First-principles data

| compound | space group | case | method | remark | result |
|---|---|---|---|---|---|
| monoclinic ordered PtGe0.25Si0.75 | Pm | - | LDA | - | density of electronic states g(E) within roughly 0.2 eV on either side of the Fermi level 0.247 states/eV per atom |
| tetragonal MnCoPt3Fe3 | P-4m2 | - | r²SCAN | - | density of electronic states g(E) within roughly 0.2 eV on either side of the Fermi level 0.582 states/eV per atom; spin polarisation of the electronic states near the Fermi level -50.19 %; maximum atom-resolved spin moment 3.902 μB |
| FeMn2Pt | Pmmm | - | GGA-PBEsol | not the ground state; doubtful | density of electronic states g(E) within roughly 0.2 eV on either side of the Fermi level 1.041 states/eV per atom; mean Fermi speed 2.976 10⁵ m/s; spin polarisation of the electronic states near the Fermi level 39.37 %; maximum atom-resolved spin moment 1.385 μB |
| hexagonal PtAu | P-6m2 | - | GGA-PBE | - | density of electronic states g(E) within roughly 0.2 eV on either side of the Fermi level 0.516 states/eV per atom; mean Fermi speed 7.200 10⁵ m/s; total energy with respect to the CuPt structure type 17.72 meV atom⁻¹ |
| tetragonal Hf4NbN5 | I4/mmm | - | BLYP | - | density of electronic states g(E) within roughly 0.2 eV on either side of the Fermi level 0.295 states/eV per atom |
| orthorhombic ordered Ga2S1.5Te1.5 | Immm | at 1 GPa | LDA | - | density of electronic states g(E) within roughly 0.2 eV on either side of the Fermi level 0.387 states/eV per atom |
| B2 RuAl | - | +1.2% biaxial strain in the (001) plane | GGA-PBE | - | density of electronic states g(E) within roughly 0.2 eV on either side of the Fermi level 0.821 states/eV per atom; mean Fermi speed 5.400 10⁵ m/s; E_strained − E_unstrained 3.961 meV atom⁻¹; avg. in-plane stress (+ = tension) 3.780 GPa |
| tetragonal Sr2ZrRuO6 | I4/m | - | GGA-PBE | - | density of electronic states g(E) within roughly 0.2 eV on either side of the Fermi level 0.272 states/eV per atom; spin polarisation of the electronic states near the Fermi level -98.68 %; maximum atom-resolved spin moment 1.408 μB |
| Ga2TeS | R-3m | -1% biaxial strain in the (10-10) plane | r²SCAN | - | density of electronic states g(E) within roughly 0.2 eV on either side of the Fermi level 0.355 states/eV per atom; mean Fermi speed 8.986 10⁵ m/s; E_strained − E_unstrained 0.665 meV atom⁻¹; avg. in-plane stress (+ = tension) -0.140 GPa |
| hexagonal ordered Hf0.5Zr0.5Ni3 | P-6m2 | - | rSCAN | - | density of electronic states g(E) within roughly 0.2 eV on either side of the Fermi level 0.258 states/eV per atom |
| tetragonal CdSnSTe | P4/mmm | - | revPBE | - | density of electronic states g(E) within roughly 0.2 eV on either side of the Fermi level 0.163 states/eV per atom; mean Fermi speed 7.480 10⁵ m/s |
| L12 AgAu3 | Pm-3m | - | r²SCAN | doubtful | density of electronic states g(E) within roughly 0.2 eV on either side of the Fermi level 0.260 states/eV per atom |